DFT results

At the ωB97M-V/SMD//B3LYP-D4 level, intermediate 2 of Si(OH)3-NHSiH3 + H2O (Si–N scission, H3PO4-assisted, aqueous, silicon nitride cluster model) (3 further explicit waters, etchant at 1 mol/L, associative path; at this point: adduct) shows a Wiberg bond index of the Si–N bond to the leaving group of 0.40, an IAO net charge q(Si) of the central atom of 1.85 e and a q_IAO(leaving N) of -0.93 e.
At the ωB97M-V/SMD//B3LYP-D4 level, the second saddle point along the path for aqueous-phase Si–N cleavage by HF2⁻ in a Si(NH2)(OH)2–NHSiH3 cluster representing silicon nitride (3 further explicit waters, etchant at 1 mol/L, associative path; at this point: H transfer) shows a Wiberg bond index of the Si–N bond to the leaving group of 0.54, an IAO net charge q(Si) of the central atom of 1.87 e and a q_IAO(leaving N) of -1.04 e.
According to ωB97M-V/SMD//B3LYP-D4, the first transition state in the aqueous cleavage of the Si-N bond of SiF-NH at a corner of the cage Si4(NH)6, whose other corners bear H (a cluster model of silicon nitride) by HF (3 further explicit waters, etchant at 1 mol/L, associative path; at this point: Si-F forms) has a Wiberg bond index of the Si–N bond to the leaving group of 0.76, an IAO net charge q(Si) of the central atom of 1.84 e, a q_IAO(leaving N) of -1.21 e and a Si-F Wiberg bond order (forming bond) of 0.16.
At the ωB97M-V/SMD//B3LYP-D4 level, the second transition state in the aqueous cleavage of the Si-N bond of SiH2(NH2)-NHSiH3 (a cluster model of hydrogen-rich nitride or polysilazane) by F⁻ (3 further explicit waters, etchant at 1 mol/L, associative path; at this point: H transfer) shows a Wiberg bond index of the Si–N bond to the leaving group of 0.73, an IAO net charge q(Si) of the central atom of 1.30 e and a q_IAO(leaving N) of -1.17 e.